We ran HSE06 on B on Si's site with added H near the interface of SiO2 on Si0.75Ge0.25(001) strained to Si (3.5 angstroms inside the Si$_{0.75}$Ge$_{0.25}$ from interface 1) (remark: one site in one model; not checked against measurements) and found that its binding energy (positive if bound) relative to a free H atom (charge -1 before and after) is 0.99 eV, its binding energy (positive if bound) relative to a free H atom (Fermi level at the VBM of Si0.75Ge0.25) is 2.10 eV, its binding energy (positive if bound) relative to a free H atom (Fermi level at mid-gap of Si0.75Ge0.25) is 1.64 eV and its binding energy (positive if bound) relative to a free H atom (Fermi level at the CBM of Si0.75Ge0.25) is 1.18 eV.